{"formula": "IrPtO4", "sg": "Cmmm", "case": "+1% uniaxial deformation along [100]", "xc": "DFT-PBE", "lattice constant a [Å]": 6.499, "lattice constant b [Å]": 6.470, "lattice constant c [Å]": 3.201, "density [g/cm³]": 11.13, "mean distance to the nearest neighbour [Å]": 1.998, "shortest distance from O to its first shell of neighbours [Å]": 1.978}